DFT results

non-crystalline In–Ga–Zn oxide with [In]:[Ga]:[Zn] = 3:1:1, Zn atom (bonded to 4 O; 3.62 Å from the defect) at an O vacancy (charge +2; the missing O was bonded to 3 In and 1 Ga; nearest metals Ga at 2.1 Å, In at 2.5 Å, In at 2.5 Å, In at 2.7 Å and In at 3.3 Å)
functional: LAK on r2SCAN geometries
remark: such values missed their lab check; a learned potential made the glass
⁶⁷Zn quadrupolar coupling constant C_Q: 32.4 MHz

amorphous In-Ga-Zn oxide (In:Ga:Zn = 1:3:2), Zn atom (bonded to 4 O; 3.71 Å from the defect) at an O vacancy holding two H (charge 0; as two H on metals; the missing O was bonded to 1 In, 1 Ga and 2 Zn; nearest metals Zn at 1.7 Å, Ga at 1.9 Å, Zn at 2.3 Å, In at 2.4 Å and Zn at 3.5 Å)
functional: HSE06 on r2SCAN geometries
remark: such values missed their lab check; a learned potential made the glass
⁶⁷Zn quadrupolar coupling constant C_Q: 31.6 MHz

non-crystalline In–Ga–Zn oxide with [In]:[Ga]:[Zn] = 1:3:6, Zn atom (bonded to 4 O at 1.94 to 2.09 Å), defect-free quenched configuration #3
functional: HSE06 on r2SCAN geometries
remark: such values missed their lab check; a learned potential made the glass
⁶⁷Zn quadrupolar coupling constant C_Q: 13.6 MHz

amorphous oxide of In and Zn in the atomic ratio 1:5, Zn atom (bonded to 4 O; 3.67 Å from the defect) at an O vacancy holding one H (charge +1; as H on metal; the missing O was bonded to 3 In; nearest metals In at 2.1 Å, In at 2.2 Å, In at 2.9 Å, In at 3.5 Å and Zn at 3.6 Å)
functional: HSE06 on r2SCAN geometries
remark: such values missed their lab check; a learned potential made the glass
⁶⁷Zn quadrupolar coupling constant C_Q: 24.0 MHz

a-InGaZnO4 (low density, 5.53 g/cc), Zn atom (with a share of the trapped electrons; neighbours O at 1.97 and 2.07 Å; H at 1.93 Å; nearest metal In at 2.64 Å; 1.93 Å from the defect) at an O vacancy holding one H (charge -1; as H on metal; the missing O was bonded to 1 Ga and 2 Zn; nearest metals Ga at 1.8 Å, Zn at 2.1 Å, Zn at 2.6 Å, In at 2.9 Å and Ga at 3.1 Å)
functional: LAK on r2SCAN geometries
remark: such values missed their lab check; a learned potential made the glass; the structure isn't a minimum in HSE06; it may ionize in a larger cell; metals trap two of the electrons, and in HSE06 such forms are almost never as stable as charge +1; includes a lasting rearrangement of the glass
⁶⁷Zn quadrupolar coupling constant C_Q: 28.0 MHz
η (EFG): 0.50

non-crystalline In–Ga–Zn oxide with [In]:[Ga]:[Zn] = 1:1:2, Zn atom (bonded to 4 O at 1.97 to 2.16 Å), defect-free quenched configuration #2
functional: HSE06 on r2SCAN geometries
remark: such values missed their lab check; a learned potential made the glass
⁶⁷Zn quadrupolar coupling constant C_Q: 19.8 MHz

amorphous oxide of In and Zn in the atomic ratio 5:1, Zn atom (bonded to 4 O at 1.89 to 2.08 Å), defect-free quenched configuration #1
functional: HSE06 on r2SCAN geometries
remark: such values missed their lab check; a learned potential made the glass
⁶⁷Zn quadrupolar coupling constant C_Q: -17.8 MHz

amorphous In-Ga-Zn oxide (In:Ga:Zn = 5:1:6), Zn atom (bonded to 4 O; 2.56 Å from the defect) at interstitial H (charge +1; as a hydroxyl; nearest metals Zn at 2.6 Å, In at 2.7 Å, In at 2.7 Å, In at 2.9 Å and Zn at 2.9 Å)
functional: LAK on r2SCAN geometries
remark: such values missed their lab check; a learned potential made the glass; the sign means little, as η is near 1
⁶⁷Zn quadrupolar coupling constant C_Q: -22.7 MHz